Formula  Space group  System  measured  Theory  WF [eV]
ZrN  P63/mmc  (10-10) surface, 11.0 Å film  ZrN (Fm-3m): work function 3.9 eV  revPBE  3.3
CaPd2Ge2  I4/mmm  (100) surface, 6.5 Å film  -  DFT-PBE  3.9
AuInSn  R-3m  (0001) surface, 7.6 Å film  -  DFT-PBEsol  4.3
indium bismuthide  -  (100)-oriented slab, about 7 Å thick  -  optB88-vdW  4.2
MnCoF₄ (manganese cobalt fluoride)  -  (100)-oriented slab, about 10 Å thick ({110} on the underlying tetragonal axes), with Cl for the outermost F  -  DFT-PBEsol  5.6
δ′-LiAl3  Pm-3m  (111) surface, 11.6 Å film  -  DFT-r2SCAN  4.0
molybdenum digermanide  -  (001)-oriented slab, about 8 Å thick, with As for the outermost Ge  -  DFT-PBEsol  4.8
RuNiAl2  -  (110) film, about 10 Å thick, with Co for the outermost Al  -  DFT-PBE  4.9